Calculated properties

crystal	symmetry	case	method	remark	result
PtSi	-	(110) film, about 8 Å thick	GGA-PBEsol	-	near-Fermi-level density of states (DOS, window half-width ≈ 0.2 eV) 0.368 states/eV per atom
BaGaAl	P-6m2	(11-20) surface, 13.3 Å film	vdW-DF-C09	-	vacuum work function 2.6 eV
MgLa2	Cmcm	(0 0 1) slab, 5.7 Å thick film	MACE-MPA-0 (machine-learned potential)	doubtful: the cells may differ in a second way, such as a distortion that only some of them made, so their differences needn't come from the stated change	surface energy per unit area 0.6 J/m2
Zr4IrPt7Ag4	C2	far pair	r2SCAN meta-GGA	-	minimum distance between the two iridium atoms 4.897 Å